First-principles data

compound & system & theory & remark & vertical level above valence band of β-Ga2O3 (charge +1 to +2) [eV] & Franck-Condon shift in the final state of the +1 → +2 charge transition [eV] & mass-weighted displacement ΔQ between charge states +2 and +1 [amu^½ Å] \\
\hline
vacant oxygen site near the boundary between amorphous SiO$_2$ and the (010) face of β-phase Ga$_2$O$_3$ & distance to interface 1 = 5.8 Å, in a-SiO$_2$, Si coordination number 2 & HSE06 hybrid DFT & one site in one model; a metastable level; includes a wider rearrangement of the stack; not converged with the cell's size; this method missed its lab check; includes rebonding & 0.66 & 2.45 & 22.1 \\